compound & space group & theory & remark & magnetic moment [μ_B/atom] \\
\hline
Ho2Pt & No. 62 & r2SCAN meta-GGA & 4f moments left out & 0.00 \\
K2Nb4WO9 & No. 99 & r2SCAN meta-GGA & - & 0.00 \\
Ti2MoTc2 & No. 166 & r2SCAN meta-GGA & - & 0.00 \\
CaMo3F20 & No. 2 & r2SCAN+U+rVV10 & - & 0.00 \\
Zr6Zn7Al13 & No. 65 & r2SCAN meta-GGA & - & 0.00 \\
K16Cd8Te15 & No. 5 & r2SCAN+rVV10 & - & 0.00 \\
Li2Mg6NiCu6Sn7 & No. 146 & r2SCAN meta-GGA & - & 0.00 \\
K3Sr16Sm5As2S22 & C2/m & r2SCAN+rVV10 & 4f moments left out & 0.00 \\
Al8P2S9 & No. 5 & HSE06 hybrid DFT & - & 0.00 \\
NiZn2 & No. 164 & r2SCAN meta-GGA & - & 0.00 \\
AgCd2InS4 & No. 65 & r2SCAN+rVV10 & - & 0.00 \\
CsScReIr4Ge2 & No. 123 & r2SCAN meta-GGA & - & 0.00 \\
ThO2 & P63/mmc & HSE06+D3 & - & 0.00 \\
CaAl2S4 & No. 164 & r2SCAN+rVV10 & - & 0.00 \\
NaCuSnTe2 & No. 62 & r2SCAN+rVV10 & - & 0.00 \\
Ca8Gd15CuO32 & No. 12 & r2SCAN meta-GGA & the magnetic order is undecided & 0.12 \\
KMnZnAs2 & No. 119 & r2SCAN meta-GGA & - & 0.80 \\
P2O3 & P21 & r2SCAN+rVV10 & - & 0.00 \\
Rb2ZnBe2Te4 & Ibam & r2SCAN+rVV10 & - & 0.00 \\
MgSiTe3 & No. 2 & r2SCAN+rVV10 & - & 0.00 \\
Pt4AgAu & No. 12 & r2SCAN meta-GGA & - & 0.00 \\
CuAl5O9 & No. 147 & r2SCAN meta-GGA & the magnetic order is undecided & 0.13 \\
Ag4SCl2 & No. 227 & r2SCAN+rVV10 & - & 0.00 \\
LiBiS2 & No. 227 & r2SCAN+rVV10 & - & 0.00 \\
SbTe5 & P-3m1 & r2SCAN+D4 & - & 0.00 \\
W5ReSi12 & P2/m & r2SCAN meta-GGA & - & 0.00 \\
NaSr6O6(O2) & No. 14 & r2SCAN meta-GGA & the magnetic order is undecided & 0.07 \\
Ba2Ca2Cu2Ga2O6SeS & No. 51 & r2SCAN meta-GGA & - & 0.00 \\
BaAg2GeS4 & I222 & r2SCAN+rVV10 & - & 0.00 \\
FeNi6Al & Fm-3m & r2SCAN meta-GGA & - & 0.80 \\
CsTa2W7Si18C2N34 & No. 38 & r2SCAN meta-GGA & - & 0.00 \\
K4Zn2OS3 & No. 8 & r2SCAN meta-GGA & - & 0.00 \\